Calculated properties

Calculations on Al-site Ge adjacent to a vacant N site (Ge_{Al}–Vac_{N}) in wurtzite aluminum nitride (charge -1, spin 1/2, about Cs symmetry, nucleus: Al with 3 N at 1.92 to 1.96 Å, 2.77 Å from the atom with the most spin, mean of 2 alike) with HSE (remark: this charge is never the stable one; the isotropic part lacks core polarization) yield an aluminum-27 A-tensor principal value closest to zero of 290 MHz, a principal ²⁷Al hyperfine coupling of second-largest magnitude of 298 MHz and a principal ²⁷Al hyperfine coupling of largest magnitude of 348 MHz.